Computed values

aqueous-phase oxidation of the germanium–silicon bond in Ge(SiH$_3$)(OH)$_2$-SiH$_3$ (a model cluster for SiGe) using H$_2$O$_2$ as the oxidant along with HF, extra explicit H2O: 3, etchant: 1 M and preassociated, oxidation: multistep by ωB97M-V/SMD//B3LYP-D4 (remark: this method missed its lab check; the change with temperature is unreliable; ωB97M-V's barriers for Ge and SiGe are far above those from measured etch rates) -> largest free energy barrier at 80 °C measured from the reactants or any preceding minimum 71.1 kJ mol⁻¹, log10 of the Eyring rate constant per bond (s⁻¹) at 80 °C and 1 M preassociated etchant 2.3
hydrolysis of the In–Sb bond in the InSb cluster model InCl$_2$(H$_2$O)-SbH$_2$ by H2O in aqueous solution, microsolvated by 3 additional waters, hydrolysis in pure water by ωB97M-V/SMD//B3LYP-D4 (remark: this method missed its lab check; the change with temperature is unreliable; the metal has fewer neighbors than in many solids, so may react far more easily than its film; the metal may hold too few waters; ωB97M-V's barriers on metals are below measured ones) -> largest free energy barrier at 80 °C measured from the reactants or any preceding minimum 132.8 kJ mol⁻¹, log10 of the per-bond transition state theory rate in s⁻¹ at 80 °C in pure H2O -6.8, largest free energy barrier at 160 °C measured from the reactants or any preceding minimum 147.0 kJ mol⁻¹, log10 of the per-bond transition state theory rate in s⁻¹ at 160 °C in pure H2O -4.8